DFT results

1. Sr2Fe2OSe2F2 (I4/mmm): PBEsol+SOC electronic DOS in a window of about ±0.2 eV centered on the Fermi energy 0.404 states/eV per atom, maximum local spin moment 3.416 μB, maximum absolute local orbital moment 0.067 μB
2. BaMgSF<sub>2</sub> (#99): PBEsol E<sub>f</sub> -2.88 eV/atom
3. chalcopyrite ZnGeSb<sub>2</sub>, -1.5% equibiaxial strain in (001): HSE06 volume 28.2 Å^3/atom
4. CdMgS2 (R3m): MACE-MPA-0 (machine-learned potential) lowest optical phonon frequency at Γ (imaginary shown as negative) 33.61 1/cm